Relaxed structures from a DFT study of the etch step *Zr + *OH + HCl(g) → *Zr-Cl + H2O(g) (HCl turning OH into H2O; once the site has reacted with 1 HCl) on bare monoclinic ZrO2(-111)

They can include metastable forms and reference structures, such as a clean host or a free molecule. Learned potentials proposed many of the starting structures, and made any amorphous part.

A slab (Cl2O71Zr36), relaxed in r2SCAN+rVV10 with the first 36 atoms held:
109
Lattice="11.9703 0 0 -4.9808 11.1149 0 0 0 25" pbc="T T F"
O 8.003 3.232 6
O 2.352 6.937 6
O -3.298 10.642 6
O 10.682 0.442 6.446
O 5.031 4.147 6.446
O -0.619 7.852 6.446
O 4.436 0.532 6.537
O -1.214 4.237 6.537
O 5.106 7.942 6.537
O 8.232 0.659 6.927
Zr 9.528 2.347 6.899
O 2.582 4.364 6.927
Zr 3.877 6.052 6.899
O -3.069 8.069 6.927
Zr -1.773 9.757 6.899
O 1.8 2.027 7.142
O 8.12 5.732 7.142
O 2.47 9.437 7.142
Zr 3.832 2.599 7.155
Zr -1.819 6.304 7.155
Zr 4.501 10.009 7.155
Zr 6.307 0.128 7.431
Zr 0.589 0.353 7.428
Zr 0.657 3.833 7.431
Zr 6.909 4.058 7.428
Zr 6.976 7.538 7.431
Zr 1.258 7.763 7.428
O 5.876 2.143 7.948
O 0.226 5.848 7.948
O 6.546 9.553 7.948
O -0.562 2.257 8.149
O 5.758 5.962 8.149
O 0.108 9.667 8.149
O 8.593 3.098 8.498
O 2.943 6.803 8.498
O -2.708 10.508 8.498
O 3.775 2.967 9.128
O -1.876 6.649 9.137
O 4.443 10.381 9.14
O 6.699 0.212 9.513
O 1.039 3.916 9.517
O 7.365 7.631 9.507
O 0.245 0.318 9.738
O 6.553 4.008 9.737
O 0.919 7.721 9.734
Zr -0.106 5.777 10.046
Zr 6.204 9.488 10.043
Zr 5.555 2.065 10.056
O 4.254 0.464 10.169
O 4.918 7.886 10.176
Zr -0.294 2.31 10.333
O -1.39 4.174 10.255
Zr 6.055 6.002 10.298
Zr 0.396 9.705 10.288
Zr 8.593 3.602 10.519
Zr 2.974 7.326 10.517
Zr -2.674 11 10.479
O 9.747 1.731 10.609
O 4.108 5.428 10.637
O -1.562 9.135 10.592
Zr 2.811 3.849 10.733
Zr 8.441 0.146 10.782
Zr -2.86 7.535 10.754
O 1.775 1.884 11.077
O 8.107 5.597 11.059
O 2.458 9.309 11.08
O 7.308 1.985 11.297
O 1.654 5.691 11.288
O -3.999 9.402 11.289
O 4.49 2.864 11.637
O -1.064 6.685 11.647
O 5.237 10.356 11.662
O 6.112 6.622 12.289
O 0.427 10.226 12.309
O -0.214 2.775 12.436
O -2.364 11.073 12.616
O 8.952 3.653 12.654
O 3.257 7.349 12.651
O 2.462 3.745 12.847
O -3.182 7.479 12.844
O 8.096 0.072 12.884
Zr 1.564 1.752 13.228
O 6.459 3.929 13.237
Zr 7.727 5.55 13.399
Zr 2.028 5.759 13.37
Zr 2.134 9.259 13.375
Zr -3.596 9.475 13.369
Zr 7.708 2.095 13.477
Zr 4.528 3.337 13.604
Zr -1.11 7.044 13.618
Zr 5.221 10.719 13.635
O 0.297 0.194 13.667
O 0.919 7.57 13.687
O 0.105 5.196 13.848
O 5.783 1.597 13.935
Zr -1.35 3.619 13.912
Zr 5.132 7.285 13.889
O 6.481 8.956 13.925
Zr -0.473 10.979 13.92
O 9.764 1.58 14.063
O 3.912 5.364 14.234
O -1.718 9.104 14.244
O 3.323 1.73 14.318
O -2.302 5.538 14.277
O 4.002 9.16 14.341
O 6.609 6.331 14.803
O 1.038 10.091 14.805
Cl 0.482 2.687 15.495
Cl 8.223 3.383 15.654
